Simulation summary

crystal & symmetry & case & method & D(E) averaged from about 0.4 eV below to about 0.4 eV above EF [states/eV per atom] \\
\hline
barium gold indium antimonide (Ba2Au4In3Sb) & C222, orthorhombic & Cd replacing In (Cd_In) (5-fold site), 1 in 9 & HSE06 hybrid DFT & 0.424 \\